Computed values

At the r2SCAN level, YBO2Se (Cmc2_1) shows a 4p-projected electron count per Se site in the occupied bands of 4.8 and an occupied Se 4p band centre relative to the VBM of -1.33 eV.
At the r2SCAN level, TaFr2Te3O12 (R-3m) shows a heat of formation of -1.7 eV atom⁻¹.
According to r2SCAN, La2NiGeN (P21/m) has an interband imaginary permittivity ε″ at 3 eV of 9.1 and an interband imaginary permittivity ε″ at 5 eV of 8.3.
According to r2SCAN, CuLa2SbS6 (P2_1/c) has a lanthanum 5d density of states at the Fermi energy per eV per lanthanum atom of 0.006, a lanthanum 4f density of states at the Fermi energy per eV per lanthanum atom of 0.003, a copper 3d density of states at the Fermi energy per eV per copper atom of 0.16, an antimony 5s density of states at the Fermi energy per eV per antimony atom of 0.012, an antimony 5p density of states at the Fermi energy per eV per antimony atom of 0.005 and a sulfur 3p density of states at the Fermi energy per eV per sulfur atom of 0.041.
According to r2SCAN, AgCu3Sr2P4 (P-4m2) has a reflectance dip wavelength of 540 nm and a reflectance at the dip of 25 %.
According to r2SCAN, ScAmO3 (Pnma) has an average electron effective mass of 7.20 m0.
At the r2SCAN level, PdRh6Ti5 (Immm) shows a ρλ figure of merit along the worst transport axis of 24.4 ×10⁻¹⁶ Ω m².
According to r2SCAN, RuV2Ti2 (I4/mmm) has a bare conduction-electron plasma energy E_p of 3.62 eV, a lowest plasmon excitation energy of 9.94 eV, a solar absorptivity of the opaque material of 42 %, a visible transmittance T_vis at a film thickness of 10 nm of 15 % and a mean ε2 over 800–2500 nm (interband only, no Drude term) of 37.
At the r²SCAN+rVV10 level, Ba2TeS (R-3m) shows a ΔE_hull of 31 meV per atom, a cohesive energy (E_coh) of 4.76 eV atom⁻¹, a calculated density of 4.80 g cm⁻³ and a formation energy with SOC of -2.247 eV atom⁻¹.
According to r2SCAN, Au10LaSr (Pmmm) has an ω_p of 5.00 eV, a Fermi-surface rms average of v_F of 6.98 ×10⁵ m/s, a ρλ of 15.2 ×10⁻¹⁶ Ω m², a lowest Drude plasma frequency of 3.57 eV, a largest principal plasma frequency of 6.86 eV and a ρ_0λ along the best axis of 8.88 ×10⁻¹⁶ Ω m².
At the HSE06 level, NbCs3F6 (P-1) shows a calculated direct gap E_g^dir of 2.38 eV.
At the r2SCAN level, MnNbAs2 (Pnma) shows a heat of formation of -0.6 eV atom⁻¹.
According to r2SCAN, OsTl2Cl2F4 (C2/m) has a total magnetic moment per atom of 0.0 μB per atom.
According to r2SCAN, TiV2Cr (P4/mmm) has a magnetization of 0.35 T and a DOS spin polarization at E_F of 19 %.
According to r²SCAN+rVV10, PaPb2Cs2S6 (C2/m) has an average volume per atom of 32 Å^3/atom.
At the r2SCAN level, AuPt2Mn (I4/mmm) shows a heat of formation of -0.4 eV atom⁻¹.
At the r2SCAN level, Sn3Rh6LaSi (P-6m2) shows an average volume per atom of 17 Å^3/atom.
According to r2SCAN, Ag5Y4La (P4/mmm) has an interband imaginary permittivity ε″ at 0.5 eV of 60, an interband imaginary permittivity ε″ at 0.75 eV of 47, an interband imaginary permittivity ε″ at 1 eV of 28, an interband imaginary permittivity ε″ at 1.25 eV of 12, an interband imaginary permittivity ε″ at 1.5 eV of 8.4 and an interband imaginary permittivity ε″ at 2 eV of 6.8.
At the r2SCAN level, GaCu2LaP (I4mm) shows a lanthanum 5d density of states at the Fermi energy per eV per lanthanum atom of 0.48, a lanthanum 4f density of states at the Fermi energy per eV per lanthanum atom of 0.066, a copper 3d density of states at the Fermi energy per eV per copper atom of 0.082, a gallium 4s density of states at the Fermi energy per eV per gallium atom of 0.015, a gallium 4p density of states at the Fermi energy per eV per gallium atom of 0.40 and a phosphorus 3p density of states at the Fermi energy per eV per phosphorus atom of 0.099.
According to r2SCAN, PaSr2N3 (Fddd) has a 6d-projected electron count per Pa site in the occupied bands of 2.2, an occupied Pa 6d band centre relative to the VBM of -2.10 eV, a 5f-projected electron count per Pa site in the occupied bands of 1.6, an occupied Pa 5f band centre relative to the VBM of -0.97 eV, a 2p-projected electron count per N site in the occupied bands of 4.2 and an occupied N 2p band centre relative to the VBM of -1.29 eV.
At the HSE06 level, Ba2CaGa2O6 (I4/mmm) shows a calculated direct gap E_g^dir of 3.50 eV and a calculated energy gap including spin-orbit interaction of 2.82 eV.
At the r²SCAN with spin–orbit coupling level, orthorhombic VCrO4 (Cmcm) shows a local orbital moment on Cr for spin quantisation along the a axis of -0.028 μ_B and a Cr orbital moment for magnetization along the b axis of -0.027 μ_B.
At the r²SCAN+rVV10 level, C13H8BrN3O (P-1) shows a m_e* (DOS) of 5.7 m0, a conduction band effective density of states N_c at 300 K of 3.4e+20 cm^-3, an energy of the next conduction band above the lowest one of 0.09 eV, a hole eff. mass of 3.4 m0, a hole DOS mass m_dh of 9.3 m0 and an effective density of states in the valence band at 300 K of 7.1e+20 cm^-3.
According to r2SCAN, Al2Cu4Zr3 (C2/m) has an interband imaginary permittivity ε″ at 3 eV of 12 and an interband imaginary permittivity ε″ at 5 eV of 11.